{"compound": "reaction Ru(cymene)(tmm)* → Ru(cyclo[C(CH(CH3)2)CHCHC(CH2)CHCH])(tmm)* + H* on Ru(0001) precovered with 5.0 O per nm²", "system": "1.59 nm² cell, cymene: p-cymene, tmm: trimethylenemethane", "method": "harmonic transition-state theory on r2SCAN+rVV10//rev-vdW-DF2", "remark": "the same calculation in rev-vdW-DF2 missed its lab check on clean surfaces' barriers; any barrier to entering the layer is left out; may be too fast, as any rise to the separated fragments isn't counted", "log10 of the reaction probability per collision from the gas (300 °C, if the layer doesn't block it)": 0.0}
{"compound": "N2H4* dissociation to NH2NH* + H* on N(CH3)2/Mo(110) with 4.5 N(CH3)2 species/nm²", "system": "surface cell area 1.12 nm²", "method": "harmonic transition-state theory on RPBE//rev-vdW-DF2", "remark": "the layer rearranges into a higher form than its reference, and a lower one may exist; any barrier to entering the layer is left out", "log10 of the reaction probability per collision from the gas (300 °C, if the layer doesn't block it)": -12.8}